Formula & Space group & Functional & Remark & Result \\
\hline
Mg2As2O7 & No. 14 & r²SCAN & - & energy above the convex hull of competing phases 26 meV atom⁻¹ \\
Zn12As7Te2 & No. 12 & r²SCAN & - & energy above the convex hull of competing phases 30 meV atom⁻¹ \\
RbY2Sc2Hf2B10O2 & No. 187 & r²SCAN & - & energy above the convex hull of competing phases 132 meV atom⁻¹; DOS at the Fermi level 0.19 per eV per atom \\
CaNiO3 & Pnma & r2SCAN+U & - & energy above the convex hull of competing phases 18 meV atom⁻¹ \\
Cs2RbYH5F & No. 107 & r²SCAN & - & energy above the convex hull of competing phases 48 meV atom⁻¹ \\
Cd(NH3)2F2 & No. 12 & r2SCAN+D4 & - & energy above the convex hull of competing phases 7 meV atom⁻¹ \\
NaCuHgHfO4 & No. 10 & HSE06 & - & energy above the convex hull of competing phases 54 meV atom⁻¹ \\
Pd4InBi7 & No. 215 & r²SCAN & with spin-orbit coupling & energy above the convex hull of competing phases 58 meV atom⁻¹ \\
ordered PdIn0.5Al0.5 & No. 123 & r²SCAN & - & energy above the convex hull of competing phases 14 meV atom⁻¹; DOS at the Fermi level 0.31 per eV per atom \\
Co2GeO6 & No. 136 & r²SCAN & - & energy above the convex hull of competing phases 48 meV atom⁻¹; DOS at the Fermi level 0.18 per eV per atom \\
Sc2Zr2GeSi2Se & No. 63 & r²SCAN & - & energy above the convex hull of competing phases 48 meV atom⁻¹; cohesive energy (E_coh) 5.55 eV atom⁻¹; DOS at the Fermi level 0.46 per eV per atom \\
Nb4MoO13 & No. 6 & r²SCAN & - & energy above the convex hull of competing phases 18 meV atom⁻¹ \\